{"compound": "V6AlSn intermetallic", "space_group": "Pm-3, cubic", "method": "optB86b-vdW", "density of electronic states g(E) within roughly 0.4 eV on either side of the Fermi level [states/eV per atom]": 1.440}
{"compound": "Ca3PtGa3Sn2 intermetallic", "space_group": "P31m, trigonal", "method": "mBEEF", "density of electronic states g(E) within roughly 0.4 eV on either side of the Fermi level [states/eV per atom]": 0.363}
{"compound": "MgZr2Al intermetallic", "space_group": "P4/mmm, tetragonal", "system": "neutral Zr vacancy defect, 36 atoms per supercell", "method": "DFT-HSE06", "density of electronic states g(E) within roughly 0.4 eV on either side of the Fermi level [states/eV per atom]": 0.618}
{"compound": "Hf2Ti6C5", "space_group": "Cm", "system": "neutral Ti-on-Hf antisite (4-fold site), 26-atom cell", "method": "optPBE-vdW", "density of electronic states g(E) within roughly 0.4 eV on either side of the Fermi level [states/eV per atom]": 0.520}
{"compound": "FeCo4Ni7 intermetallic", "space_group": "P-1, triclinic", "method": "BEEF-vdW", "density of electronic states g(E) within roughly 0.4 eV on either side of the Fermi level [states/eV per atom]": 1.079, "degree of spin polarisation around EF [%]": -68.51, "largest atomic spin magnetic moment [Bohr magnetons]": 2.742}
{"compound": "Zr2V3Al intermetallic", "space_group": "R-3m, rhombohedral", "system": "Mo at the Zr position, 12.5% Mo substitution", "method": "DFT-HSE06", "density of electronic states g(E) within roughly 0.4 eV on either side of the Fermi level [states/eV per atom]": 1.017}
{"compound": "B2 PdCu", "system": "Mg at the Pd position, 25% Mg substitution", "method": "r²SCAN+rVV10", "density of electronic states g(E) within roughly 0.4 eV on either side of the Fermi level [states/eV per atom]": 0.306}
{"compound": "Rh2Co5", "space_group": "R-3m", "system": "Ir substituting for Co (site 1 of 3), 20% Ir", "method": "MVS", "density of electronic states g(E) within roughly 0.4 eV on either side of the Fermi level [states/eV per atom]": 1.064, "degree of spin polarisation around EF [%]": -46.18, "net μ_spin per cell [Bohr magnetons]": 9.066, "largest atomic spin magnetic moment [Bohr magnetons]": 2.007}
{"compound": "Y4Rh3Pd intermetallic", "space_group": "P4/mmm, tetragonal", "method": "TM", "density of electronic states g(E) within roughly 0.4 eV on either side of the Fermi level [states/eV per atom]": 0.536}
{"compound": "HfPd3Ga2", "space_group": "P-3m1", "method": "DFT-r2SCAN", "density of electronic states g(E) within roughly 0.4 eV on either side of the Fermi level [states/eV per atom]": 0.424}
{"compound": "SnGe4Si9", "space_group": "R3m", "system": "neutral Ge vacancy (next to 1 Ge and 3 Si), 42-atom cell", "method": "DFT-PBEsol", "density of electronic states g(E) within roughly 0.4 eV on either side of the Fermi level [states/eV per atom]": 0.163}
{"compound": "Ca3Sn", "space_group": "P63/m", "system": "neutral Ca interstitial, 24-atom cell", "method": "DFT-PBEsol", "density of electronic states g(E) within roughly 0.4 eV on either side of the Fermi level [states/eV per atom]": 0.637}